BEEF-vdW run on Ga3 In2 N7 Sc2 (No. 8) finished: electron band mass = 0.18 m₀
TASK run on H2 Ra2 Te1 (No. 139) finished: electron band mass = 0.44 m₀
r2SCAN run on Hg1 O2 Sr1 (No. 166) finished: electron band mass = 0.59 m₀
rev-vdW-DF2 run on tetragonal bismuth(III) oxychloride finished: electron band mass = 0.38 m₀
r2SCAN run on Mn1 O6 Pb1 Te1 (No. 149) (remark: not the ground state; doubtful) finished: electron band mass = 0.86 m₀
r2SCAN run on Li2 Mg1 O4 Ti1 (No. 119) (remark: doubtful) finished: electron band mass = 0.81 m₀
PBEsol run on Cu1 Hf1 In1 S2 Se1 (No. 11) (remark: doubtful: the gap is so narrow that the bands may be inverted) finished: electron band mass = 0.59 m₀
PBEsol run on Ba2Sr4N3H3 (C2/m) finished: electron band mass = 0.54 m₀
PBEsol run on As2 Ba1 Hf1 O8 (No. 12) (remark: doubtful) finished: electron band mass = 0.50 m₀
PBEsol run on Ca2NbN3 (C2/c) finished: electron band mass = 0.49 m₀
r2SCAN+D3(BJ) run on Ga1 In5 S3 Se3 (No. 8) finished: electron band mass = 0.16 m₀
PBEsol run on K1 Mg1 Rb1 Sn1 Te4 (No. 23) finished: electron band mass = 0.34 m₀
HSE06 run on Bi2Sb4O8BrCl (I4/mmm) finished: electron band mass = 0.29 m₀
TASK run on C2 F1 K1 O6 Pb2 (No. 194) finished: electron band mass = 0.62 m₀
r2SCAN run on SrCaScAgTe4 (P2/m) (remark: doubtful) finished: electron band mass = 0.48 m₀
HSE06 run on LuO2 (C2/m) finished: electron band mass = 1.17 m₀
r2SCAN+D3(BJ)-ATM run on I5 Li2 Rb3 (No. 71) finished: electron band mass = 0.31 m₀
rev-vdW-DF2 run on Br3 Cl1 H8 La4 (No. 6) finished: electron band mass = 2.99 m₀
r2SCAN run on Ga1 O3 Sb1 (No. 8) (remark: doubtful) finished: electron band mass = 0.42 m₀
rVV10 run on NiV2F12 (P-1), sheet, 1 layer (remark: doubtful) finished: electron band mass = 7.42 m₀
PBEsol run on Bi2 Mg1 Sr2 (No. 36) finished: electron band mass = 0.05 m₀
PBEsol+D3(BJ) run on Cu2 S2 Se1 Si1 (No. 44) (remark: doubtful) finished: electron band mass = 0.32 m₀
r2SCAN+D3(BJ) run on Al1 Ga3 S2 Se1 Te1 (No. 8) finished: electron band mass = 0.39 m₀
PBEsol run on F6 Ga1 In1 (No. 148) finished: electron band mass = 0.50 m₀
rev-vdW-DF2 run on Br6 In2 Zr1 (No. 148) finished: electron band mass = 1.67 m₀
PBEsol run on InGaAl2B2P6 (P1) finished: electron band mass = 0.34 m₀
r2SCAN run on F3 In1 Li1 (No. 2) finished: electron band mass = 0.84 m₀
PBEsol run on Ag1 Br4 Cs5 (No. 139) finished: electron band mass = 0.41 m₀
r2SCAN+D3(BJ) run on Bi1 Sb1 Se1 Te2 (No. 10) finished: electron band mass = 0.10 m₀
MS1 run on Hf1 Pd1 S6 Zr1 (No. 1) (remark: doubtful) finished: electron band mass = 0.39 m₀
WC run on Mg2 S1 Se4 Te1 Zn4 (No. 8) finished: electron band mass = 0.13 m₀
r2SCAN run on Ca1 Mg3 Mo4 O16 (No. 5) finished: electron band mass = 3.22 m₀